First-principles data

Fe4ZrP2 (P42/mnm), point defect Vac_Fe (q = 0), 28-site supercell, all Δμ = 0 relative to the elemental phases by HSE06 (remark: doubtful: it includes the strain energy of another functional's geometry) -> formation enthalpy 0.86 eV
YRu4As2P10 (P1) by SevenNet-l3i5 (machine-learned potential) -> incompressibility 158 GPa
Bi2RuTiO8 (Amm2) by PBEsol -> volume 12.9 Å³ per atom
InZr4SiC2 (P-6m2), point defect Vac_In (q = 0), 32-atom supercell by PBEsol -> DOS within ~0.4 eV of E_F 0.441 states/eV per atom
Co2PtPdSi2 (P-4m2) by OFR2 -> DOS within ~0.4 eV of E_F 0.618 states/eV per atom
MoWTa2O11 (R3m) by rVV10 -> volume 15.8 Å³ per atom
Al2Mn3B2 (Cmmm), (100) surface plane, t_film = 5.7 Å by HSE06 (remark: doubtful: it includes the strain energy of another functional's geometry) -> surface formation energy 1.76 J m⁻²
Mg3BN3 (P63/mmc), W substituting for Mg (3-fold site), 1 in 24 by AM05 (remark: doubtful: the moment doesn't fit the electron count, so bands are partly filled on this k-mesh) -> total spin magnetic moment of the cell 1 μB, max. atomic spin moment m_s 0.712 μB
Mo3S2Se4, point defect As_S (site 2 of 2) in a sheet, x_As = 25% by r²SCAN -> vertical height h between the lowest and highest atoms 3.368 angstrom, average nearest-neighbor distance at the 3-coordinate dopant site 2.531 angstrom, ΔA_atom/A_atom 1.567 %
NiAuSn3 (P21/c) by r²SCAN -> unit-cell parameter a 7.523 angstrom, b-axis length 6.483 angstrom, c 9.771 angstrom, density ρ 9.793 g/cm³, average nearest-neighbour interatomic distance 2.656 angstrom, interaxial angle β in the conventional cell 119.5 deg
In3P2As (P63mc), neutral As-on-In antisite (next to 3 As and 1 P), 36-atom cell by MS2 -> computed largest eigenvalue gap in the neighborhood of the Fermi level 0.246 eV, computed E_gap (HOMO-LUMO) 0.246 eV
Pd7Fe5 (C2/m), (100) surface plane, t_film = 6.6 Å by LDA -> electron work function 4.61 eV
wurtzstannite SnZnCu2S4, point defect Ta_Sn, on 1 of 4 sublattice sites by HSE06 -> computed largest eigenvalue gap in the neighborhood of the Fermi level 0.899 eV, computed E_gap (HOMO-LUMO) 0.525 eV, total spin magnetic moment of the cell 1 μB, max. atomic spin moment m_s 0.562 μB
GaNaGeS4 (I-4), point defect Al_Ge, on 1 of 4 sublattice sites by WC -> total spin magnetic moment of the cell 0.927 μB, max. atomic spin moment m_s 0.078 μB
TiPbLa2O6 (R3), point defect Cu_Pb, on 1 of 4 sublattice sites by HSE06 -> computed largest eigenvalue gap in the neighborhood of the Fermi level 2.339 eV, computed E_gap (HOMO-LUMO) 1.172 eV, total spin magnetic moment of the cell 1 μB, max. atomic spin moment m_s 0.684 μB
ZrReS4, neutral Re-on-Zr antisite in a sheet, 36-atom cell, from the pure elements by rev-vdW-DF2 (remark: doubtful: it includes the strain energy of another functional's geometry) -> formation enthalpy 1.90 eV